At the hybrid DFT (HSE06) level, the P_{Si}-Ti_{Hf} complex in hafnium(IV) silicate (HfSiO4) (space group I41/amd) (charge -1, spin 1, about Cs symmetry, nucleus: P with 4 O at 1.51 to 1.56 Å, part of the defect, 3.17 Å from the atom with the most spin) (remark: the isotropic part lacks core polarization) shows a ³¹P isotropic hyperfine interaction a_iso of 2.37 MHz and an anisotropic part of the ³¹P hyperfine tensor, (A∥ − a_iso)/2 of 0.94 MHz.

According to DD-PBE0 on HSE06 geometries, the Zn_{Ga}-Zn_{Ga} complex in zinc-blende gallium monophosphide (charge -1, spin 1/2, about C2v symmetry, nucleus: P with 3 Ga at 2.34 to 2.36 Å and 1 Zn at 2.39 Å, 3.82 Å from the atom with the most spin, mean of 2 alike) (remark: probably depends on the cell's size; the isotropic part lacks core polarization) has a ³¹P isotropic hyperfine interaction a_iso of 43.7 MHz and an anisotropic part of the ³¹P hyperfine tensor, (A∥ − a_iso)/2 of 32.9 MHz.

At the r2SCAN on HSE06 geometries level, the Cd_{In}-Cd_{In} complex in zinc-blende indium monophosphide (charge -1, spin 1/2, about C2v symmetry, nucleus: P with 2 In at 2.52 Å and 2 Cd at 2.60 Å, with the most spin) (remark: probably depends on the cell's size; the isotropic part lacks core polarization) shows a ³¹P isotropic hyperfine interaction a_iso of 73.1 MHz and an anisotropic part of the ³¹P hyperfine tensor, (A∥ − a_iso)/2 of 84.3 MHz.

At the hybrid DFT (HSE06) level, the P_{Si}-P_{Si} complex in sinoite (disilicon dinitride oxide) (charge +1, spin 1/2, about C1 symmetry, nucleus: P with 3 N at 1.66 to 1.67 Å, part of the defect and with the most spin) (remark: this charge is never the stable one; the isotropic part lacks core polarization) shows a ³¹P isotropic hyperfine interaction a_iso of 3493 MHz and an anisotropic part of the ³¹P hyperfine tensor, (A∥ − a_iso)/2 of 178 MHz.

According to DD-PBE0 on HSE06 geometries, the P_{Si}-H_{i} complex in zirconium(IV) silicate (ZrSiO4) (space group I41/amd) (charge -1, spin 1/2, about C1 symmetry, nucleus: P with 1 H at 1.38 Å and 4 O at 1.58 to 1.71 Å, part of the defect, 3.83 Å from the atom with the most spin) (remark: this charge is never the stable one; the isotropic part lacks core polarization) has a ³¹P isotropic hyperfine interaction a_iso of 1.27 MHz and an anisotropic part of the ³¹P hyperfine tensor, (A∥ − a_iso)/2 of 2.10 MHz.